Simulation summary

rev-vdW-DF2 run on α-cristobalite SiO2(101) with a single-silanol density of 4.9 nm⁻², band of the O-H stretch of OH bonded to Hf and Si (one mode per cell) at the reacting site after the step O-HfCl3* + H2O → O-HfCl2(OH)* + HCl (earlier: HfCl4 binds at O-H and loses Cl as HCl), 1.6 nm² cell (remark: such values missed their lab check in r2SCAN+rVV10; the product may have lower forms) finished: vibrational frequency in the harmonic approximation = 3584 1/cm
rev-vdW-DF2 run on Si(001)-(2×1) surface terminated with hydrogen except at the reaction site, band of the Si-C stretch of CH3 bonded to Si (mixed with the wag of SiH2 bonded to C and Ge; one mode per cell) at the reacting site after the step SiH3CH3(g) → SiH2CH3* + H* (at the two atoms of one dimer (bare Ge and bare Ge)), 2.4 nm² cell (remark: the product may have lower forms) finished: vibrational frequency in the harmonic approximation = 690 1/cm
rev-vdW-DF2 run on hydroxylated m-HfO2(-111) surface (OH coverage: 2.3 nm⁻² terminal, 2.3 nm⁻² bridging), band of the antisymmetric N-C stretch of CH3 bonded to N (mixed with the rock of CH3 bonded to N; skeletal bend at Si bonded to two C, N and O; one mode per cell) at the reacting site after the step O-H* + SiMe2(NMe2)2 → O-SiMe2(NMe2)* + HNMe2, 1.3 nm² cell (remark: such values missed their lab check in r2SCAN+rVV10; the product may have lower forms) finished: vibrational frequency in the harmonic approximation = 1008 1/cm
HSE06 at r²SCAN's lattice run on cadmium telluride, H interstitial, charge -1, C2v symmetry, local vibrational mode: the 3rd highest of 3, a bend or wag of H across its bonds to Cd and Cd finished: harmonic vibrational frequency (64-site supercell, single k-point) = 556 1/cm
rev-vdW-DF2 run on hydroxylated hexagonal La2O3(0001), with 10.0 OH per nm², band of the bend of OH bonded to three La (the 3rd highest in wavenumber of 6 such; one mode per cell), 1.2 nm² cell (remark: such values missed their lab check in r2SCAN+rVV10; one of several forms of this termination) finished: vibrational frequency in the harmonic approximation = 738 1/cm
HSE06 at r²SCAN's lattice run on baddeleyite (zirconium oxide), complex of Cl substituting for O and a H interstitial, charge 0, at a 3-fold site of O, C1 symmetry, local vibrational mode: the 2nd highest of 3 finished: harmonic vibrational frequency (72-site supercell, single k-point) = 1120 1/cm
DFT-PBEsol run on hydroxylated (0001) surface of α-Al2O3 at a bridging OH coverage of 15.3 nm⁻², band of the Hf-O stretch of O bonded to C and Hf (mixed with the motion of the slab's own bonds; one mode per cell) at the reacting site after the step O-H* + Hf(OMe)4 → O-Hf(OMe)3* + MeOH, 1.4 nm² cell (remark: such values missed their lab check in r2SCAN+rVV10; the product may have lower forms; less sure, as it couples to atoms that were held) finished: vibrational frequency in the harmonic approximation = 438 1/cm
PBEsol at r²SCAN's lattice run on 4H-silicon carbide in P6_3mc, No. 186, complex of O substituting for C and a H interstitial, 4H polytype, charge +1, C1 symmetry, local vibrational mode: the 3rd highest of 4, a bend or wag of H across its bonds to Si and Si (remark: the structure may be metastable in r2SCAN; may lie within the host's longitudinal optical band) finished: vibrational frequency in the harmonic approximation = 974 1/cm